Task: estimate the PBE result for Cl₂OSr₂ (Cmmm, #65) (at p = 1.5 GPa).
Answer: volume 24 Å³ per atom

Task: estimate the SevenNet-l3i5 (machine-learned potential) result for N₂SrTi (P4/nmm, #129) (at p = 20 GPa).
Answer: volume 13 Å³ per atom

Q: What does PET-OMat-S (machine-learned potential) give for V2PbGe (Pmmm)?
A: The volume is 17 Å³ per atom.

Q: What does r2SCAN give for Pb3Ga5 (C222)?
A: The volume is 24 Å³ per atom.